DFT results

1. wurtzite MgTe in P63mc, neutral Mg vacancy, 36-atom cell: r²SCAN average outward displacement of the defect's nearest neighbors -0.050 Å, max. displacement of host atoms 0.147 Å
2. Sr2PbO4 in Pbam, neutral Sr vacancy, 28-atom cell: PBEsol average outward displacement of the defect's nearest neighbors 0.189 Å, max. displacement of host atoms 0.343 Å
3. Ga2 O3 in #2, neutral oxygen-site vacancy (V_O) (site 2 of 3), 30-atom cell: PBE average outward displacement of the defect's nearest neighbors -0.029 Å, max. displacement of host atoms 0.358 Å
4. Cr3Si-type Mo3Al, neutral aluminum-site vacancy (V_Al), 32-atom cell: PBEsol average outward displacement of the defect's nearest neighbors -0.048 Å, max. displacement of host atoms 0.048 Å
5. Al3P2As in Imm2, neutral Al vacancy (next to 2 As and 2 P), 30-atom cell: r²SCAN average outward displacement of the defect's nearest neighbors -0.113 Å, max. displacement of host atoms 0.261 Å
6. Hf4ZrN5 in R-3m, neutral Hf vacancy (site 1 of 2), 30-atom cell: PBE average outward displacement of the defect's nearest neighbors 0.084 Å, max. displacement of host atoms 0.092 Å
7. Ge1 Se6 Sn2 in #12, neutral germanium on the selenium site (Ge_Se) (next to 1 Ge and 2 Sn), 27-atom cell: PBE+D3(BJ) average outward displacement of the defect's nearest neighbors 0.230 Å, max. displacement of host atoms 0.789 Å
8. Ba1 Hf2 O6 Sr1 in #65, neutral oxygen-site vacancy (V_O) (site 2 of 2), 30-atom cell: PBE average outward displacement of the defect's nearest neighbors 0.008 Å, max. displacement of host atoms 0.177 Å